Simulation summary

ScBC (space group P63/mmc) by r2SCAN, fully quasi-harmonic => mean linear thermal expansion at 300 K in the full quasi-harmonic approximation by r2SCAN 6.0 10⁻⁶/K
Na3PrS3 (space group R-3c) by DFT (r2SCAN) => formation energy -1.68 eV per atom
Ti2OsPd (space group Fm-3m) by DFT (PBE) => formation energy -0.55 eV per atom
Zr3Nb5N2 (space group P4/nmm) by DFT (r2SCAN) => magnetic moment 0.00 μB per atom
LuRuO4 (space group Pca21) by DFT (r2SCAN) => magnetic moment 0.00 μB per atom
LiNiAl2 (space group Fm-3m) by DFT (r2SCAN) => magnetic moment 0.00 μB per atom
MnHfF6 (space group R-3) by DFT (r2SCAN) => shear modulus 16.7 GPa, Young's modulus 30 GPa
NaH6AsO6 (space group R3) by r2SCAN+rVV10 => magnetic moment 0.00 μB per atom